Computed values

Ti-Pt-Pd-Au compound TiPtPdAu (I-4m2); HSE; computed band gap: 0.0 eV
sodium thallium bromide Na2Tl3Br5, thin (100)-oriented layer, thickness ≈ 13 Å, indices referred to the ordered cell, In substituted for the outermost Tl; HSE; electron affinity: 3.0 eV